First-principles data

1. BiSbSeSTe (Cm, monoclinic): PBE+D3 (remark: doubtful: it includes the strain energy of another functional's geometry) ΔH_mix relative to BiSbSe2Te (R3m) and BiSbS2Te (R3m) 4.193 meV per atom